Cu3Au-type VIr3(111) covered by hexagonal Ru(0001) by r2SCAN+rVV10 → separation work 6.23 J/m^2, shortest nearest-neighbor distance across the interface 2.64 Å, junction contact potential -0.330 eV
SrZn2O3 (#71) by r²SCAN → minimal coincident interface area (MCIA) with GaN(0001) at 2% tolerance 70 Å², lattice mismatch strain with the GaN(0001) substrate at the best simple match 4.2 %
P63/mmc BN(0001) on P-3m1 La2O3(0001), fit 2 by r2SCAN+rVV10 with HSE06 band edges → valence-band offset (BN minus La2O3) -0.0290 eV, conduction-band offset (BN minus La2O3) 0.214 eV
chalcopyrite CaGeN2(001) on a hexagonal GaN(11-20) substrate by r2SCAN+rVV10 with HSE06 band edges → valence-band offset (CaGeN2 minus GaN) -0.776 eV, conduction-band offset (CaGeN2 minus GaN) 0.0334 eV
orthorhombic Ca2Ge(001) covered by tetragonal Dy2O2Te(102) by r2SCAN+rVV10 → separation work 0.930 J/m^2, shortest nearest-neighbor distance across the interface 2.25 Å, dipole-induced potential shift at the interface -0.506 eV
β-AlInxGa1−xO3 (x = 0.25)/β-(AlxGa1−x)2O3 (x = 0.25) heterojunction, strained to β-Al0.5Ga1.5O3 (−201) by a dielectric-dependent hybrid+SOC (remark: this method failed a lab check: barrier for holes) → valence-band offset (β-AlIn0.25Ga0.75O3 minus β-Al0.5Ga1.5O3) 0.0288 eV
Ti2NbB4 (#71) by r²SCAN → shear elastic modulus 225 GPa, Young's modulus 519 GPa
CsCl-type HoMg(100) covered by monoclinic TaTe2(20-1) by r2SCAN+rVV10 → separation work 2.01 J/m^2, shortest nearest-neighbor distance across the interface 2.96 Å, junction contact potential 1.94 eV